DFT results

monoclinic V8Mo4Cr(110) surface in C2/m, no. 12, 7.6 Å thick film
functional: DFT (r2SCAN)
mean nearest-neighbour distance: 2.460 Å
slab thickness between the outermost nuclei: 6.898 Å
separation of the closest pair of atoms: 2.368 Å

HfO2 in P42/nmc, V substituting for Hf, 12.5% V
functional: DFT (r2SCAN)
net spin magnetisation per cell: 1 μ_B
highest spin moment of any atom: 0.844 μ_B

tetragonal Au2AgZn(110) surface in P4/mmm, no. 123, 10.4 Å thick film
functional: r²SCAN+SOC
surface energy σ: 0.99 J m⁻²

tetragonal Mg5STe4 in I-4m2, no. 119
functional: DFT-PBEsol
m_h* (harmonic average over directions): 0.456 m0

BaPtMnGa in Cm
functional: hybrid DFT (HSE06)
magnetic moment per atom: 1.01 μB per atom

monoclinic Co3CuAl4(110) surface in P2/m, no. 10, 11.5 Å thick film
functional: AM05
theoretical band gap E_g: 0.00 eV

monoclinic Ca2Bi3(100) surface in C2/m, no. 12, 12.0 Å thick film
functional: DFT (r2SCAN)
surface energy σ: 0.49 J m⁻²

monoclinic HfSnS2Te2 in P2/m, no. 10, free-standing 2D crystal, 1-layer slab
functional: rev-vdW-DF2
cleavage energy E_cl: 0.29 J m⁻²

L21 MnCo2Ge, substitutional Na impurity at the Ge site, 25% Na substitution
functional: DFT-PBEsol
a-axis lattice constant: 5.678 Å
mean distance between the dopant and its 8 nearest neighbours: 2.541 Å
lattice volume change on a per-atom basis: 1.314 %

AgCuZnSnSe4 in I-4
functional: r²SCANh
theoretical E_gap (HOMO-LUMO): 0.758 eV

monoclinic HgN2 in C2/m, no. 12, substitutional In impurity at the Hg site, 1 out of 12
functional: DFT-PBEsol
remark: doubtful: the cell isn't fully relaxed
theoretical E_gap (HOMO-LUMO): 0.000 eV

orthorhombic W6Mo in Fmmm, no. 69
functional: PET-MAD-S 1.6 (machine-learned potential)
V/N: 15.9 Å^3/atom

Ta5Ga3, (100) thin film, thickness of about 10 Å, with substitution of the outermost Ga by Ge
functional: DFT (r2SCAN)
workfunction: 4.45 eV

tetragonal NiAlNO(101) surface in P4/nmm, no. 129, 12.5 Å thick film
functional: DFT (r2SCAN)
theoretical band gap E_g: 0.00 eV

hexagonal Mg3Y3Cu2Ga(10-10) surface in P-62m, no. 189, 6.4 Å thick film
functional: hybrid DFT (HSE06)
workfunction: 3.03 eV

orthorhombic HfNiGe in Pnma, no. 62
functional: DFT (r2SCAN)
heat of formation: -0.76 eV atom⁻¹

K2NaNbSe4 in I-42m, (100) surface, 4.0 Å film
functional: DFT (LDA)
remark: doubtful: it includes the strain energy of another functional's geometry
surface energy σ: 0.27 J m⁻²

hexagonal Zr3VC2 in P63/mmc, no. 194, neutral C-site vacancy, 36 atoms per supercell, pure elements as reference
functional: MACE-MPA-0 (machine-learned potential)
remark: not the ground state; doubtful: the cells may differ in a second way, such as a distortion that only some of them made, so their differences needn't come from the stated change
defect formation energy: 0.54 eV

MnGaGe in P4/nmm
functional: hybrid DFT (HSE06)
N(E) within ~0.4 eV of E_F: 0.248 states/eV per atom
degree of spin polarisation around E_F: -5.90 %
highest spin moment of any atom: 4.013 μ_B
experiment: ordered moment = 1.66 μB (Cu2Sb type, for Mn, M(I) site)

monoclinic Sb4SSe3Te2 in Cm, no. 8, neutral S-on-Sb antisite defect (site 2 of 4), 30 atoms per supercell, pure elements as reference
functional: r²SCAN+D4
remark: doubtful: it includes the strain energy of another functional's geometry
defect formation energy: 1.50 eV

monoclinic Co2Ag2Cu in C2/m, no. 12
functional: PET-OMat-S (machine-learned potential)
heat of formation: 0.30 eV atom⁻¹

tetragonal BeSiP2 in I-42d, no. 122
functional: DFT-PBEsol
elastic tensor component C44: 84.87 GPa
ν_H: 0.213
isotropic aggregate V_P: 8.775 km s⁻¹
v_t (polycrystal): 5.301 km s⁻¹
Θ_D (elastic): 684.3 K

La2ZnSi in P21/m, neutral C interstitial, 32-atom cell
functional: DFT-PBEsol
N(E) within ~0.4 eV of E_F: 0.914 states/eV per atom

SnSb2Te4 in R-3m, Hf substituting for Sb, 1 in 8
functional: r²SCAN+rVV10
a-axis lattice constant: 4.346 Å
cell length c: 41.77 Å
mean distance between the dopant and its 6 nearest neighbours: 2.917 Å
lattice volume change on a per-atom basis: -0.112 %

orthorhombic SrPbHf2O6 in Amm2, no. 38, substitutional N impurity at the O site (site 4 of 4), 1 out of 18
functional: MACE-MPA-0+D3(BJ) (machine-learned potential)
substitutional energy: 4.58 eV

HgPb2Br4 in C2/m, (110) surface, 4.2 Å film
functional: DFT-PBEsol
E_vac − E_CBM: 3.97 eV

tetragonal AgCuCdGeSe4 in I-4, no. 82, substitutional Ni impurity at the Ag site, 1 out of 4
functional: hybrid DFT (HSE06)
remark: doubtful: it includes the strain energy of another functional's geometry
substitutional energy: -0.16 eV

cubic CaTiF6 in Fm-3m, no. 225, substitutional Cl impurity at the F site, 1 out of 24
functional: SCAN
remark: doubtful: it includes the strain energy of another functional's geometry
substitutional energy: 2.59 eV

TaSn in P213, (001) surface, 13.5 Å film
functional: HSE03
theoretical band gap E_g: 0.00 eV

Ba2MgB2S6 in C2/m, (100) surface, 14.9 Å film
functional: rSCAN
theoretical lowest direct band-gap energy E_dir: 1.974 eV

MgSc5Pt4 in P4/mmm
functional: r²SCAN+SOC
N(E) within ~0.4 eV of E_F: 0.655 states/eV per atom

orthorhombic ScNiP in Pnma, no. 62
functional: vdW-DF3-opt2
N(E) within ~0.4 eV of E_F: 0.281 states/eV per atom